[HSE06 hybrid DFT] C_O with an additional H near the a-SiO2/a-InGaZnO4 interface, model 2, 1.7 Å from interface 1 on the amorphous SiO2 side (remark: one site in one model; the passivant doesn't stay bonded at the defect; its depth differs with its charge): total spin moment in charge state +2 = 1 Bohr magnetons, Hirshfeld spin population of the most spin-polarized atom, C, charge state +2 = 0.60 Bohr magnetons
[ωB97M-V/C-PCM//B3LYP-D4] aqueous cleavage of the B-N bond of B(OH)2-NHB(NH2)2 (a cluster model of boron nitride) by F⁻, 3 added explicit waters, c(etchant) = 1 mol/L, along the associative path (remark: this method missed its lab check): Gibbs free energy of the third intermediate (adduct) relative to the separated reactants at 25 °C = 67.9 kJ/mol, ΔG(TS4) vs. separated reactants (B–N cleavage, 25 °C) = 78.0 kJ/mol, ΔGPC relative to isolated reactants (T = 25 °C) = 9.6 kJ/mol
[r2SCAN-D4//ωB97X-D3(BJ)] ReOCl3⁺ formation from gas-phase ReO2Cl3 (e⁻ + ReO2Cl3 → ReOCl3⁺ + O + 2e⁻) (remark: not checked against measurements): 0 K thermochemical threshold energy = 13.53 eV
[ωB97M-V//ωB97X-D3(BJ)] gaseous MoClBr4, name: tetrabromochloromolybdenum (remark: not checked against measurements; unsure, as CCSD(T) disagrees; a ground state's spin is unsure): IP_ad = 9.16 eV
[RPBE//r2SCAN+rVV10] Cl-covered Si(001)-2×1, with one C atom just under the site, reaction SiH4(g) + Cl* → H* + SiH3Cl(g) (exchange with a surface group; the two bonds swap partners) at a surface Si atom, 2.36 nm² cell (remark: not checked against measurements): Ea from the adsorbed state = 2.03 eV, ETS − E(separated reactants) = 2.11 eV, reverse activation energy from the adsorbed products = 2.31 eV, overall energy barrier including desorption (largest rise from any state to a later one) = 2.11 eV
[ωB97M-V//ωB97X-D3(BJ)] gas-phase dissociation SbCl2(OEt)⁺ → SbCl(OEt) + Cl⁺ (remark: not checked against measurements; the ion is at best metastable): energy change on dissociation at 0 K = 6.88 eV
[r2SCAN-D4/SMD//B3LYP-D4] F⁻-assisted reaction Si(OH)F2-OSiH3 + H2O (aq, Si-O cleavage, SiO2 cluster model), 3 added explicit waters, c(etchant) = 1 mol/L, along the associative path (remark: this method missed its lab check; the change with temperature is unreliable): common logarithm of the transition-state theory (TST) rate per bond per second in 1 molar etchant at 80 °C = 4.4
[transition-state theory on HSE06-D3(BJ)//r2SCAN+rVV10] non-crystalline SiO2 with 4.1 surface OH groups per square nanometer, reaction [C7H17NO2Si]H* + Hf(NMe2)4 → [C7H17NO2Si]Hf(NMe2)3* + HNMe2 (Hf(NMe2)4 = tetrakis(dimethylamido)hafnium) at a full inhibitor layer of (3-aminopropyl)triethoxysilane (bound by APTES + H* → SiC7H18NO2* + C2H6O; 1.4 per nm²), 1.45 nm² supercell, gas pressure 10 Pa (remark: not checked against measurements; a higher saddle may lie on the way; one patch of a glass that a learned potential made; the slab has a lower form; with estimated vibrations): log10 of the first-order rate constant for reaction of the adsorbed species, in s⁻¹, at 250 °C = 9.5
[rev-vdW-DF2] CHOH/Co(0001) (remark: some starts fell apart, so it may be short-lived): net Bader charge of the adsorbate = -0.35 e, Δφ on adsorption at 0.85 nm² per adsorbate = -0.22 eV, highest-frequency harmonic mode of the adsorbate = 3540 cm-1
[ωB97X-D3(BJ)] vapor-phase oxidative addition (OA) step Pt(CH3)2(CO)2 + NH3 → PtH(CH3)2(NH2)(CO)2: N–H distance in the product (broken bond) = 2.57 angstrom, MBO(N···H) for the cleaved bond in the product = 0.02, distance between the newly bonded Pt and N atoms in the product = 2.03 angstrom, Mayer bond index for the Pt-N bond formed in the product = 0.86, distance between the newly bonded Pt and H atoms in the product = 1.63 angstrom, Mayer bond index for the Pt-H bond formed in the product = 0.75
[ωB97M-V//ωB97X-D3(BJ)] loss of neutral CO from W(CO)(N2)⁻ to form W(N2)⁻ in the gas phase (remark: not checked against measurements; spin-contaminated; a ground state's spin is unsure): energy change on dissociation at 0 K = 1.67 eV
[HSE06 on r2SCAN geometries] amorphous In-Ga-Zn-O (In:Ga:Zn = 1:2:1), Ga atom (bonded to 5 O; 3.43 Å from the defect) at interstitial H (charge -1; as H on metal; nearest metals Ga at 1.6 Å, Zn at 2.1 Å, Ga at 2.7 Å, Ga at 3.1 Å and Ga at 3.2 Å) (remark: such values missed their lab check; a learned potential made the glass; usually not the lowest form at this charge; includes a lasting rearrangement of the glass): ⁷¹Ga C_Q = -21.0 MHz
[r2SCAN meta-GGA] amorphous In-Ga-Zn-O (In:Ga:Zn = 3:1:2), O atom (neighbours Zn at 1.94 Å (which has 5 O), In at 2.00 Å (5 O), In at 2.08 Å (5 O); 3.76 Å from the defect) at interstitial H (charge -1; as H on metal; nearest metals In at 1.7 Å, Zn at 2.4 Å, Zn at 2.4 Å, Zn at 2.5 Å and In at 2.8 Å) (remark: not checked against measurements; a learned potential made the glass; usually not the lowest form at this charge; without the cell's charged background, about 0.2 eV higher per unit of positive charge; with the core hole its sign may differ): initial-state contribution to the O 1s binding energy shift from the average over O atoms in the defect-free film = -0.83 eV, initial-state chemical shift of the O 1s XPS binding energy from the same atom's defect-free value = -0.67 eV
[B2GP-PLYP-D3(BJ)//ωB97X-D3(BJ)] gas-phase dissociative ionization e⁻ + WPhCl5 → WPhCl4 + Cl⁺ + 2 e⁻ (remark: not checked against measurements): 0 K thermochemical threshold energy = 14.90 eV
[r2SCAN meta-GGA] amorphous In-Ga-Zn-O (In:Ga:Zn = 1:4:1), O atom (bonded to 1 In and 2 Ga; 3.35 Å from the defect) at interstitial H (charge -1; as a hydroxyl; nearest metals Ga at 2.6 Å, In at 2.7 Å, In at 2.8 Å, In at 2.9 Å and Zn at 2.9 Å) (remark: not checked against measurements; a learned potential made the glass; metals trap two of the electrons, and in HSE06 such forms are almost never as stable as charge +1; includes a lasting rearrangement of the glass; without the cell's charged background, about 0.2 eV higher per unit of positive charge; with the core hole its sign may differ): initial-state contribution to the O 1s binding energy shift from the average over O atoms in the defect-free film = -0.11 eV, initial-state chemical shift of the O 1s XPS binding energy from the same atom's defect-free value = 0.01 eV
[DFT (PBEsol)] hydroxylated MgO(111), with 13.1 bridging OH per nm², band of the bend of OH bonded to three Mg (the lower in wavenumber of 2 such; 2 modes per cell) at the reacting site after the step O-H* + HfCl4 → O-HfCl3* + HCl, lateral cell size 0.9 nm² (remark: not checked against measurements; the product may have lower forms; less sure, as it couples to atoms that were held): infrared band strength per cell for out-of-plane polarisation = 20 km/mol
[ωB97M-V/C-PCM//B3LYP-D4] Si-N cleavage reaction in silicon nitride wet etching by aqueous NH2O⁻ (model cluster Si(NH2)2(OH)-NHSiH3), 3 added explicit waters, c(etchant) = 1 mol/L, along the associative path (remark: this method missed its lab check): ΔGRC relative to isolated reactants (T = 25 °C) = -14.0 kJ/mol, first transition-state free energy referenced to the reactants at infinite separation (silicon–oxygen bond formation, 25 °C) = 36.6 kJ/mol, Gibbs free energy at 25 °C of adduct intermediate Int1 referenced to the infinitely separated reactants = 14.1 kJ/mol, Gibbs energy ΔG of transition state 2 (transfer of hydrogen) relative to the infinitely separated reactants at 25 °C = 51.0 kJ/mol, relative free energy at 25 °C of the adduct formed as the second intermediate, with the sum of the isolated reactants set to zero = 46.4 kJ/mol, ΔGPC relative to isolated reactants (T = 25 °C) = -26.1 kJ/mol
[ωB97M-V//ωB97X-D3(BJ)] gas-phase dissociation Mo(tBu)F5⁻ → Mo(tBu)F4⁻ + F (remark: not checked against measurements): energy change on dissociation at 0 K = 3.94 eV
[DFT-LDA] TiO2 (anatase, 8 f.u.) with 2 of the Ti sites occupied by Al and 1 of the O sites vacant, lowest arrangement found, (001) film at 0% biaxial strain, space group P-1, the ideal anatase cell's axes a ≤ b (remark: the same calculation in PBEsol on the r2SCAN+rVV10 structure missed its lab check; the anatase cell is partly reconstructed; its symmetry isn't settled): electronic dielectric constant along a = 5.54, bb component of the electronic dielectric tensor = 5.61, electronic (ion-clamped) permittivity along c = 5.64
[ωB97X-D3(BJ)] pre-reaction complex of the gas-phase ligand exchange SiCl(CH3)3 + AlCl3 → SiCl2(CH3)2 + Al(CH3)Cl2, in the singlet electronic state: Si–C distance (bond broken in the reaction) = 1.85 angstrom, Mayer bond order of the Si–C bond broken in the reaction = 1.19, Al–Cl distance (bond broken in the reaction) = 2.11 angstrom, Mayer bond order of the Al–Cl bond broken in the reaction = 1.12, Si-Cl bond distance (bond that forms during the reaction) = 3.84 angstrom, Si–Cl Mayer BO (bond made in the reaction) = 0.02
[DFT (PBEsol)] Ga-substituted wurtzite AlN (66.7% cation-site substitution), fully relaxed Ga32Al16N48 supercell, one special quasi-random structure: unit-cell parameter a = 3.157 angstrom, cell length c = 5.127 angstrom
[HSE06 hybrid DFT] α-Al2O3 (R-3c), interstitial Br, in the lowest form on its migration path (remark: a rival form or path lies close; not checked against measurements): relaxation volume for q = +1, EF at the VBM = 25.9 Å^3, relaxation volume in charge state +1 with the Fermi level at the conduction band minimum = 34.1 Å^3
[LAK] O vacancy in amorphous Al2O3 stack with Ru(0001) electrodes, 3.5 angstrom from the electrode's outer atomic plane at interface no. 1, inside non-crystalline Al2O3, bonding partners 3 Al, 10.5×10¹³ per square centimetre (remark: one site in one model; includes a wider rearrangement of the stack; far spins add noise; not checked against measurements): formation energy with the electron reservoir at the electrode Fermi level and O2 molecules as the atomic reservoir = 5.45 eV, energy change on transferring O from this site to an interstitial site within the gate metal (negative if favorable) = 6.47 eV, energy to move O from this site to the nearer interface (negative if favorable) = 2.47 eV
[RPBE//rev-vdW-DF2] reaction cyclo[C(CH(CH3)2)CH(O)CHC(CH3)CHCH]* → cymene* + O* on Ru(0001), cymene: p-cymene (remark: not checked against measurements): reaction energy E_rxn, non-interacting separate adsorbates = -1.41 eV